Calculated properties

| crystal | space group | method | bulk modulus B_0 [GPa] |
|---|---|---|---|
| SnGeTiO6 | P312, No. 149 | SOGGA11 | 181 |
| MgCu5 | P6/mmm, No. 191 | PBEsol | 122 |
| TiIr | Cmcm, No. 63 | PET-OMat-S (machine-learned potential) | 216 |
| CrAl2ScN | P4/mmm, No. 123 | PET-OMat-S (machine-learned potential) | 104 |
| LiTlTiF6 | P312 | PET-OMat-S (machine-learned potential) | 26 |
| Sr2SnGaSi | Pm | HSE06 | 40 |
| Ta2NbMo3 | P4/mmm, No. 123 | PBEsol | 243 |
| Y4O | Pm-3m, No. 221 | MACE-MPA-0 (machine-learned potential) | 63 |
| Mg2SiGePSb3 | P1, No. 1 | PBEsol | 50 |
| LaSeF | R-3m | PBEsol | 60 |
| CsLuTe2 | R-3m, No. 166 | PET-OMAD-S+D3(BJ) (machine-learned potential) | 32 |
| ZnCdHgO3 | P1, No. 1 | r2SCAN | 113 |
| MnFePt2Ni4 | C222, No. 21 | PBEsol | 210 |
| Pb4CdSnTe6 | P-3m1, No. 164 | PET-MAD-S 1.6 (machine-learned potential) | 40 |
| MgCd4Hg3S8 | P3m1, No. 156 | PBEsol | 60 |
| Sc5Co4Fe | P4/mmm, No. 123 | PET-OMat-S (machine-learned potential) | 114 |